Calculated properties

With BEEF-vdW on rescaled rev-vdW-DF2 geometries, we obtain for Sc in place of one Si atom 3.0 Å below the Co/Si-terminated CoSi(100) surface (remark: the same calculation in rev-vdW-DF2 missed its lab check on pure metals) an energy change on moving the impurity to this site from an equivalent site 4.4 Å below the surface of -0.07 eV.

Calculations on Y on Zr's site next to interstitial H in monoclinic ZrO2 (P21/c) (charge -1, spin 1/2, about C1 symmetry, nucleus: Zr with 7 O at 2.03 to 2.29 Å, 3.32 Å from the atom with the most spin) with r²SCAN on HSE06 geometries (remark: not checked against measurements; this charge is never the stable one) yield a C$_Q$(⁹¹Zr) of -22.0 MHz.

With r²SCAN molecular dynamics, we obtain for the recoil ejection of Cl from the surface of hydroxylated monoclinic HfO2(001), with 7.6 bridging OH per nm², then modified (OH replaced by Cl: 0.9 per nm²) (kick along the outward normal to the Cl atom, which has 2 Cl-Hf bonds to the surface and is outermost, 1.06 nm² cell at 0 K) (remark: not checked against measurements) an estimated final outward KE of ejected Cl following a recoil of 6.884 eV of 0.44 eV and an estimated final outward KE of ejected Cl following a recoil of 7.768 eV of 1.35 eV.

With optB88-vdW//rev-vdW-DF2, we obtain for Mo(N(CH3)2)4 adsorbed on Si-terminated tetragonal MoSi2(112) precovered with 3.6 N(CH3)2 per nm² (surface cell area 1.65 nm²) (remark: the same calculation in rev-vdW-DF2 missed its lab check on clean surfaces; an adsorbed state may be short-lived; it binds differently on the clean surface) a change in adsorption energy relative to the clean surface (positive = weaker binding) of 2.22 eV.

With G0W0@ωB97X-D3(BJ)//ωB97X-D3(BJ), we obtain for gaseous B(NMe3) (name: (trimethylamine)boron) (remark: not checked against measurements) an electron binding energy of occupied level 1, numbered downward from the highest with degenerate levels taken together of 5.5 eV, an electron binding energy of occupied level 2, numbered downward from the highest with degenerate levels taken together of 7.6 eV, an electron binding energy of occupied level 3, numbered downward from the highest with degenerate levels taken together of 8.6 eV, an electron binding energy of occupied level 4, numbered downward from the highest with degenerate levels taken together of 13.2 eV, an electron binding energy of occupied level 5, numbered downward from the highest with degenerate levels taken together of 13.5 eV and an electron binding energy of occupied level 6, numbered downward from the highest with degenerate levels taken together of 14.1 eV.

Calculations on one N2 molecule in Y$_2$Si$_2$O$_7$ with an amorphous structure (at one cell's bottleneck, in a ring of 4 Y, 2 Si and 6 O atoms, centred 1.15 Å from the nearest atom of the undisturbed glass, closest contact N to O 2.32 Å) with transition-state theory on r²SCAN+rVV10 (remark: not checked against measurements; a learned potential made the glass; bonds of the glass change; a lower path may be missing; uncertain by an order of magnitude or more; a real film may be far more permeable) yield a decimal logarithm of the permeability P (mol m⁻¹ s⁻¹ Pa⁻¹) of that simulation cell in the dilute-gas limit at 25 °C of -71.1, a decimal logarithm of the permeability P (mol m⁻¹ s⁻¹ Pa⁻¹) of that simulation cell in the dilute-gas limit at 200 °C of -50.6, a decimal logarithm of the permeability P (mol m⁻¹ s⁻¹ Pa⁻¹) of that simulation cell in the dilute-gas limit at 400 °C of -40.2 and a decimal logarithm of the permeability P (mol m⁻¹ s⁻¹ Pa⁻¹) of that simulation cell in the dilute-gas limit at 900 °C of -29.6.

Calculations on lone bismuth adatom on suspended monolayer 1H-MoTe$_2$ with one oxygen dopant replacing an Te atom of the upper face (adsorbed from above) with r²SCAN+rVV10 (remark: this method missed its lab check) yield an out-of-plane position relative to the sheet centre plane of 4.06 angstrom.

Calculations on the etch step H(g) → H (on the site's neighbour N), with none of the surface's bonds parted (the first reaction of H• near the Si-N back bond (to *NH) of (*N)2(*NH)SiF) on amorphous Si3N4 with 4.3 F and 4.3 NH per nm² (near the site: one N that starts bonded to H at 1.01, Si at 1.69 and Si at 1.71 Å, 1.16 nm² cell) with transition-state theory on HSE06-D3(BJ)//r²SCAN+rVV10 with a ωB97M-V cluster correction (remark: r2SCAN+rVV10 missed its lab check on barriers; another bond may react more easily; its edge-sharing tetrahedra may be unusually reactive; one patch of a glass that a learned potential made; one site of one small amorphous model; semilocal DFT tends to lower or remove radicals' barriers; the surface is metastable, as it has a lower form) yield a log10 of the reaction rate per free site in s⁻¹ from the gas phase at 1 Torr and 25 °C of -12.6, a log10 of the reaction rate per free site in s⁻¹ from the gas phase at 1 Torr and 250 °C of -5.1 and a log10 of the reaction rate per free site in s⁻¹ from the gas phase at 1 Torr and 600 °C of -1.2.

Calculations on an N vacancy near the interface of Si3N4 on the polar faces of GaN (1.2 Å into the amorphous Si3N4 from interface 1, the Ga face, (0001), of GaN against Si3N4) with hybrid DFT (HSE06) (remark: one site in one model; shallow levels aren't counted) yield a stable defect charge at E$_F$ − E$_V$ = 0, with E$_V$ that of GaN of 3 e and a stable charge state at the CBM of GaN of -1 e.

Calculations on a Ga–vacancy defect pair ($\mathrm{Ga_{Hf}}$–$\mathrm{V_{O}}$) in HZO (HfZrO$_4$) (Pc) (polar orthorhombic phase, Hf and Zr in alternate (001) planes, charge 0, spin 1/2, on the O site with 2 Hf and 1 Zr at a mean 2.11 Å, about C1 symmetry, nucleus: Hf with 6 O at 2.00 to 2.23 Å, 3.97 Å from the atom with the most spin) with r²SCAN on HSE06 geometries (remark: this charge is never the stable one) yield a Voronoi spin population of the atom of 0.049 electrons.

With HISS, we obtain for an As–Cl defect pair ($\mathrm{As_{Si}}$–$\mathrm{Cl_{C}}$) in 4H-silicon carbide (at the h site of Si and the k site of C, spin moment 1 μB in charge state +3 and 0 μB in charge state +2) (remark: the pair isn't bound at some charges) a ΔQ (+3/+2) of 2.03 amu^½ Å and a ΔR$_{max}$ between charge states +3 and +2 of 0.22 angstrom.

Calculations on Ni on Ga's site at the Ga core of the perfect 60° dislocation in GaP (F-43m) (Burgers vector 1/2⟨110⟩, line along ⟨110⟩, glide plane (111), core structure: glide set, with a 5/7 ring and a single period, one defect per 15.4 Å of line) with DFT (r2SCAN) (remark: this method missed its lab check in Si) yield an E$_b$ to the dislocation (E$_b$ > 0 attractive), E$_F$ − E$_{VBM}$ = 0.22 eV of 0.92 eV and an E$_b$ to the dislocation (E$_b$ > 0 attractive), E$_F$ − E$_{VBM}$ = 1.11 eV of 0.82 eV.

With r²SCAN ΔSCF on r²SCAN+rVV10 geometries, we obtain for an F atom (bonded to Ti of the surface; F-surface Ti 1.95 Å) of reacted NF3 (split into NO (with O from the slab, with no bond to the surface) and 3 × F (on Ti)) on TiO$_2$(101) (anatase, clean surface) (coverage 0.86 × 10¹⁴ cm⁻²) (remark: not checked against measurements; other products may be lower; less sure, as electrons probably drifted into a level that the hole pulls down) a F 1s binding energy shift relative to F bonded to N in gas-phase NF$_3$ of -5.00 eV and a final-state component ΔE$_{final}$ of the F 1s shift from F bonded to N in NF$_3$ gas of -2.87 eV.

With HSE06 on r²SCAN+rVV10 geometries, we obtain for Lu-doped polar orthorhombic Hf$_{0.5}$Zr$_{0.5}$O$_2$ (Pca2₁) with Lu on 6.25% of cation sites and charge-compensating vacancies on 1.56% of O sites ((001) layer under equibiaxial strain of -2%, one Hf$_{15}$Zr$_{15}$Lu$_2$O$_{63}$ special quasi-random cell, domain-wall-free polarization reversal through the tetragonal phase) (remark: not checked against measurements) a switching barrier E$_b$ of 42.1 meV per formula unit.

With r²SCAN+rVV10//rev-vdW-DF2, we obtain for the reaction NiCp(NO)* → Ni(NO)* + (Cp)* on Si-terminated NiSi2(111) precovered with 7.8 H per nm² (surface cell area 1.15 nm²) (remark: the same calculation in rev-vdW-DF2 missed its lab check on clean surfaces' barriers; the layer rearranges into a higher form than its reference, and a lower one may exist; the path may rise further; only an estimate, as no saddle converged) a forward activation barrier from the adsorbed reactant of 1.47 eV and a saddle-point energy with respect to the gaseous reactant of 0.78 eV.

With HSE06 + a hydrogenic model with r²SCAN's band mass, we obtain for I on Se's site in MgZn3Se4 (P-43m) (an ordered alloy) (remark: the host's gap may be too narrow; this method missed its lab check) a (1+/0) defect level above the top of the valence band of 2.61 eV and a (1+/0) defect level below the bottom of the conduction band of 0.03 eV.

Calculations on a Ga atom (bonded to 4 O at 1.79 to 1.94 Å) in amorphous mixed oxide of indium, gallium and zinc in the atomic proportions 1:1:4 (quenched structure 6, no defects) with HSE06 on r²SCAN geometries (remark: such values missed their lab check; a learned potential made the glass) yield a ⁷¹Ga QCC (C_Q) of -30.4 MHz.

Calculations on the reaction Sb(CH3)3(g) → Sb(CH3)2* + CH3* (dissociative adsorption) at two atoms of one trimer (bare As and bare As) on clean InAs(111)B-2×2 (1.92 nm² cell) with HSE06-D3(BJ)//r²SCAN+rVV10 (remark: r2SCAN+rVV10 missed its lab check on barriers) yield an activation barrier from the adsorbed state of 2.62 eV, a transition-state energy relative to the separated reactants of 1.75 eV and an E$_a$,overall (largest energy increase from any state to a later one) of 2.62 eV.

Calculations on an O atom (bonded to 3 In and 1 Zn; 3.16 Å from the defect) at interstitial H (charge +1; as a hydroxyl; nearest metals Zn at 2.4 Å, Zn at 2.4 Å, In at 2.5 Å, In at 2.6 Å and In at 2.7 Å) in amorphous mixed oxide of indium, gallium and zinc in the atomic proportions 2:1:3 with HSE06 on r²SCAN geometries (remark: such values missed their lab check; a learned potential made the glass) yield a ¹⁷O C_Q of 2.66 MHz.

With RPBE//rev-vdW-DF2, we obtain for the reaction Pt(Cp)* + O* → Pt* + cyclo[CH(O)CHCHCHCH]* on Pt(111) (remark: the saddle is only one stage's, and another may be higher; a much lower path may exist; DFT didn't follow the whole path) an activation barrier from reactants adsorbed at infinite separation of 1.87 eV.

Calculations on a Hf atom (bonded to 5 O at 2.07 to 2.72 Å and 1 C at 2.20 Å; bonded to the added C; 2.7 Å into the monoclinic HfO2(001) from the electrode's outer plane) at C on O's site (1.5 Å outside the electrode's outer plane) in a stack of monoclinic-phase HfO$_2$(001) capacitor with Ti$_3$AlC(001) electrodes with r²SCAN ΔSCF (remark: atoms' shifts narrowly missed their lab check; one small model of the interface; atoms move off their sites; the stack's own moments are left out; without the defect, a final state screened by an electron from the metal, up to 1 eV under the poorly screened one; a final state screened by an electron from the metal, up to 1 eV under the poorly screened one; the frozen core made Hf's shifts 21% too large in test molecules) yield a Hf 4f core-level shift relative to the same atom in the defect-free structure of -0.74 eV.

With DFT (r2SCAN), we obtain for vanadium on a ruthenium site at an antiphase domain boundary lying on (110) in ruthenium aluminide (RuAl) (Pm$\bar{3}$m) (shift vector 1/2[1$\bar{1}$1], laterally offset from the ideal fault structure) (remark: not checked against measurements; the guest's magnetic state differs between sites) a segregation energy at the site closest to the fault plane (negative = bound) of -0.173 eV.

With DD-PBE0 on HSE06 geometries, we obtain for B on Si's site next to F on O's site in HfSiO4 (I41/amd) (charge +1, spin 1/2, about Cs symmetry, nucleus: F with 2 Hf at 2.10 to 2.23 Å, 1 B at 2.23 Å and 1 O at 2.39 Å, part of the defect, 2.42 Å from the atom with the most spin) a ¹⁹F isotropic hfc constant of -18.4 MHz, an anisotropic ¹⁹F hyperfine constant b (A∥ = a + 2b) of -2.02 MHz and a Voronoi spin population of the atom of -0.001 electrons.

Calculations on a Bi$_2$Se$_3$/α-In$_2$Se$_3$ heterostructure (monolayer on polar monolayer) (commensurate 1×1 on 1×1 cell with the polar layer strained, on reversal of that layer's dipole to point toward Bi$_2$Se$_3$ instead of away) with HSE06-D3(BJ) on r²SCAN+rVV10 geometries (remark: not checked against measurements) yield a shift of the electrostatic potential in the vacuum above relative to that in the vacuum below of 2.609 V.

With rev-vdW-DF2, we obtain for the reaction CH2C* → CH2* + C* on Al-terminated D023-ZrAl3(110) (remark: this method missed its lab check) a forward activation barrier from the adsorbed reactant of 1.62 eV.

With LC-ωPBE-D3(BJ)/SMD//B3LYP-D4, we obtain for the aqueous reaction SiF3(N(CH3)(SiH3)) + H3PO4 → SiH3(NHCH3) + SiF3(OP(O)(OH)2) (undissociated molecules at 1 mol/L in pure water, no explicit solvent) (remark: checked against only a few measurements) a Gibbs free energy of reaction at 25 °C of -8.3 kJ/mol.

Calculations on a Zr atom (bonded to 8 O at 2.10 to 2.53 Å; bonded to the added O; 2.9 Å into the monoclinic ZrO2(010) from the electrode's outer plane) at interstitial O (2.5 Å into the monoclinic ZrO2(010) from the electrode's outer plane) in a stack of m-ZrO$_2$(010) with TiN(001) top and bottom electrodes and 5.5 additional O atoms per nm² with LAK ΔSCF on r²SCAN geometries (remark: atoms' shifts narrowly missed their lab check; one small model of the interface; includes a wider rearrangement of the stack; atoms move off their sites; without the defect, a final state screened by an electron from the metal, up to 1 eV under the poorly screened one; a final state screened by an electron from the metal, up to 1 eV under the poorly screened one) yield a Zr 3d core-level shift relative to the same atom in the defect-free structure of -0.05 eV.

Calculations on an O atom (neighbours Ga at 1.84 Å (which has 4 O), Zn at 1.94 Å (4 O), Zn at 1.97 Å (4 O), In at 2.52 Å (6 O)) in amorphous InGaZnO4 (cooled at 270 K/ps) (defect-free, quenched sample 5, 1 eV broadening, energy scale calibrated to ZnO's measured peak) with r²SCAN with half a core hole (remark: such values missed their lab check; a learned potential made the glass) yield an O K-edge absorption onset at a cross section of 0.25 Mb of 532.67 eV, a centre of gravity of the oxygen K-edge X-ray absorption spectrum over 528–548 eV of 538.68 eV, an energy of the 1st of 3 peaks in the oxygen K-edge X-ray absorption spectrum of 535.3 eV, an O K-edge XAS peak position (peak 2 of 3) of 538.2 eV and an O K-edge XAS peak energy E$_{peak}$ (3rd of 3) of 544.8 eV.

With G0W0@ωB97X-D3(BJ)//ωB97X-D3(BJ), we obtain for gaseous VO(OH) (name: hydroxooxovanadium) (remark: not checked against measurements) an electron binding energy of occupied level 1, numbered downward from the highest with degenerate levels taken together of 8.6 eV, an electron binding energy of occupied level 2, numbered downward from the highest with degenerate levels taken together of 11.3 eV, an electron binding energy of occupied level 3, numbered downward from the highest with degenerate levels taken together of 11.5 eV, an electron binding energy of occupied level 4, numbered downward from the highest with degenerate levels taken together of 12.1 eV, an electron binding energy of occupied level 5, numbered downward from the highest with degenerate levels taken together of 16.7 eV and an electron binding energy of occupied level 6, numbered downward from the highest with degenerate levels taken together of 27.0 eV.

With DFT (PBEsol), we obtain for a perfect crystal of CsCl-type NiAl (ideal tension perpendicular to (112), 0 K, in-plane lattice held, zero shear strain, minimum-size cell with no slip freedom) (remark: not checked against measurements) an ideal tensile strength (maximum normal stress) of 28.0 GPa.

With DD-PBE0, we obtain for an O vacancy holding one H in amorphous In-Sn oxide (In:Sn = 5:1) (averaged across sites) (remark: a learned potential made the glass; not checked against measurements; some of its traps are shallow in r2SCAN, and may ionise in a larger cell; leaves out sites that trap nothing; at some sites another trap is over 1 eV lower) a (1+/1-) defect level below the bottom of the conduction band of -0.96 eV and a CTL (+1/-1) depth from the CBM, including any downhill hop at each charge of -1.17 eV.

With harmonic transition-state theory on r²SCAN+rVV10//rev-vdW-DF2, we obtain for the reaction MeCpH* → (MeCp)* + H* on Hf/N-terminated HfN(100) (MeCpH: 1-methylcyclopentadiene) (remark: the same calculation in rev-vdW-DF2 missed its lab check on barriers) a log10(k$_f$/s⁻¹) at 200 °C of 7.0, a log10(k$_f$/s⁻¹) at 300 °C of 8.2, a log10(k$_f$/s⁻¹) at 400 °C of 9.0, a log10 k$_b$ (s⁻¹ per site, unit coverages) at 300 °C of 0.2 and a common logarithm of the reaction probability per molecule striking the surface from the gas at 300 °C of 0.0.